Simulation summary

Q: What does M08-SO give for Ga3AlAs2Sb2 (No. 156)?
A: The calculated smallest direct gap is 1.702 eV.

Q: What does HSE06 give for CdZn4S2Se3 (No. 160)?
A: The calculated smallest direct gap is 2.376 eV.

Task: estimate the M06 result for InGaAl2P2Sb2 (No. 3) (biaxial ε_∥ = +1.2%, (001) plane).
Answer: calculated smallest direct gap 1.318 eV

Task: estimate the r2SCAN+D3(BJ) result for dehydroxylated pyrophyllite (Al2Si4O11) (No. 2) (biaxial ε_∥ = +0.75%, (001) plane).
Answer: calculated smallest direct gap 4.927 eV

Q: What does HISS give for BaSrLa4Cd2O10 (No. 97) (constrained to the BaSrLa4Zn2O10 lattice)?
A: The calculated smallest direct gap is 5.043 eV.

Task: estimate the DD-RSH-CAM result for Mg2ZnO3 (No. 71) (pressure: 2 GPa).
Answer: calculated smallest direct gap 6.945 eV

Q: What does PBEsol give for Li2TlPO4 (No. 121) (-1.5% uniaxial deformation along [100])?
A: The calculated smallest direct gap is 3.288 eV.

Task: estimate the DSH result for Rb2HgTe (Fm-3m).
Answer: calculated smallest direct gap 2.918 eV